| crystal | case | theory | remark | area-normalised count of contacts from film hafnium to electrode oxygen [per nm²] | closest Hf(film)···O(electrode) contact [Å] | interatomic distance averaged over Hf(film)···O(electrode) contacts [Å] | area-normalised count of contacts from film zirconium to electrode ruthenium [per nm²] | closest Zr(film)···Ru(electrode) contact [Å] | interatomic distance averaged over Zr(film)···Ru(electrode) contacts [Å] |
|---|---|---|---|---|---|---|---|---|---|
| ferroelectric o-phase (Pca21) Hf$_{0.5}$Zr$_{0.5}$O$_2$ (001) layer between two grounded O-terminated RuO$_2$ (100) contacts | 8 cation planes thick, ordered alloy, rutile RuO2 strained to fit the film, abrupt single-domain model, polarization counted from cubic fluorite, with 1 O added for each outermost cation at its top interface, polarized toward the top interface, at the interface that the polarization points away from | r2SCAN+rVV10 | not checked against measurements | 5.0 | 2.20 | 2.24 | 7.6 | 2.97 | 3.47 |